DFT results

* substitutional H on an O site in amorphous tin zinc oxide (Sn/Zn = 1/2), charge 0, with H bonded to Sn at 1.77 Å, Sn at 2.26 Å, and 2.53 Å from the nearest O: r²SCAN (remark: a learned potential made the glass) Bader charge of H -0.38 e
* LiTaO3 [R3c], cleavage through a sheet of interstitial H in the (01-12) plane, LiNbO3-type structure, 7.12 H per nm² or 2 per primitive cell of the plane, neutral cell, cut between atomic planes 1.03 Å apart, with Li outermost on one side and O on the other, with H on the relaxed surface after cleaving, on the side cut with Li outermost: r²SCAN q_Bader(H), lower of 2 distinct values -0.07 e, higher of the 2 distinct H Bader charges 0.06 e, closest H–H separation 0.751 Å, lower of the 2 distinct heights h_H of hydrogen over the uppermost host-lattice atom 1.26 Å, z(H) − z(outermost host atom), max. of 2 distinct values 1.74 Å
* excess hydrogen atom in a-TaC, in one cell, at the highest saddle of the easiest endless path, with nearby atoms C 1.76, Ta 1.83, Ta 1.92 Å away: r²SCAN (remark: a learned potential made the glass) Bader charge on H -0.44 e, approximate partial volume of H 2.0 Å3, maximum host-atom displacement d_max (found for carbon) 0.24 Å
* an extra H atom in amorphous W36Si14N50, in one cell, at the most stable site, with nearby atoms N 1.03, Si 2.31, W 2.59 Å away: r²SCAN (remark: a learned potential made the glass) Bader charge on H 0.46 e, approximate partial volume of H 0.8 Å3, maximum host-atom displacement d_max (found for tungsten) 0.22 Å